Simulation summary

Task: estimate the Ziman's formula (on r²SCAN's electron-phonon coupling, with PBEsol's spin-orbit correction) result for Hf2GaSb3 (P-4m2).
Answer: phonon-limited TCR at 300 K (r2SCAN, including any SOC correction) 0.351 % per K

Q: What does Ziman's formula (on r²SCAN's electron-phonon coupling, with PBEsol's spin-orbit correction) give for Th2Ge3Sb (Cmmm)?
A: The phonon-limited TCR at 300 K (r2SCAN, including any SOC correction) is 0.351 % per K.

Q: What does Ziman's formula (on r²SCAN's electron-phonon coupling, with PBEsol's spin-orbit correction) give for cubic Ta$_{4}$Ni$_{2}$N (Fd$\bar{3}$m)?
A: The phonon-limited TCR at 300 K (r2SCAN, including any SOC correction) is 0.367 % per K.

Q: What does Ziman's formula (on r²SCAN's electron-phonon coupling, with PBEsol's spin-orbit correction) give for cubic Ti$_{2}$ReRh (Fm$\bar{3}$m)?
A: The phonon-limited TCR at 300 K (r2SCAN, including any SOC correction) is 0.394 % per K.

Task: estimate the Ziman's formula (on r²SCAN's electron-phonon coupling, with PBEsol's spin-orbit correction) result for TaGa2 (Pnma).
Answer: phonon-limited TCR at 300 K (r2SCAN, including any SOC correction) 0.357 % per K

Task: estimate the Ziman's formula (on r²SCAN's electron-phonon coupling, with PBEsol's spin-orbit correction) result for orthorhombic Th$_{5}$AsS$_{4}$ (Immm).
Answer: phonon-limited TCR at 300 K (r2SCAN, including any SOC correction) 0.351 % per K

Task: estimate the Ziman's formula (on r²SCAN's electron-phonon coupling, with PBEsol's spin-orbit correction) result for tetragonal Ta$_{3}$Be$_{2}$ (P4/mbm).
Answer: phonon-limited TCR at 300 K (r2SCAN, including any SOC correction) 0.372 % per K

Task: estimate the Ziman's formula (on r²SCAN's electron-phonon coupling, with PBEsol's spin-orbit correction) result for hexagonal Sc$_{2}$TaB$_{6}$ (P6/mmm).
Answer: phonon-limited TCR at 300 K (r2SCAN, including any SOC correction) 0.511 % per K

Q: What does Ziman's formula (on r²SCAN's electron-phonon coupling, with PBEsol's spin-orbit correction) give for rhombohedral Li$_{5}$Tl$_{2}$ (R$\bar{3}$m)?
A: The phonon-limited TCR at 300 K (r2SCAN, including any SOC correction) is 0.362 % per K.

Task: estimate the Ziman's formula (on r²SCAN's electron-phonon coupling, with PBEsol's spin-orbit correction) result for Ti3SnN2 (P63/mmc).
Answer: phonon-limited TCR at 300 K (r2SCAN, including any SOC correction) 0.435 % per K

Q: What does Ziman's formula (on r²SCAN's electron-phonon coupling, with PBEsol's spin-orbit correction) give for orthorhombic Y$_{2}$InSn$_{3}$ (Cmmm)?
A: The phonon-limited TCR at 300 K (r2SCAN, including any SOC correction) is 0.345 % per K.

Task: estimate the Ziman's formula (on r²SCAN's electron-phonon coupling, with PBEsol's spin-orbit correction) result for cubic HfAs (P2$_{1}$3).
Answer: phonon-limited TCR at 300 K (r2SCAN, including any SOC correction) 0.359 % per K

Q: What does Ziman's formula (on r²SCAN's electron-phonon coupling, with PBEsol's spin-orbit correction) give for orthorhombic AuGa (Pnma)?
A: The phonon-limited TCR at 300 K (r2SCAN, including any SOC correction) is 0.342 % per K.

Q: What does Ziman's formula (on r²SCAN's electron-phonon coupling, with PBEsol's spin-orbit correction) give for hexagonal OsB (P$\bar{6}$m2)?
A: The phonon-limited TCR at 300 K (r2SCAN, including any SOC correction) is 0.419 % per K.

Q: What does Ziman's formula (on r²SCAN's electron-phonon coupling, with PBEsol's spin-orbit correction) give for Ni2SbTe (P-6m2)?
A: The phonon-limited TCR at 300 K (r2SCAN, including any SOC correction) is 0.354 % per K.

Task: estimate the Ziman's formula (on r²SCAN's electron-phonon coupling, with PBEsol's spin-orbit correction) result for rhombohedral Pt$_{3}$S$_{4}$ (R$\bar{3}$m).
Answer: phonon-limited TCR at 300 K (r2SCAN, including any SOC correction) 0.371 % per K